Sr<sub>3</sub>Ga<sub>2</sub>P<sub>4</sub> (strontium gallium phosphide) (C2/c, No. 15), Hg-for-Ga substitution (HgGa), 1 of 8 replaced
functional: HSE06
remark: doubtful: it includes the strain energy of another functional's geometry
substitution energy E<sub>sub</sub>: 2.01 eV

intermetallic CaMg<sub>5</sub>Ga<sub>2</sub> (Immm, No. 71), Si-for-Ga substitution (SiGa), 1 of 6 replaced
functional: HSE06
substitution energy E<sub>sub</sub>: 0.10 eV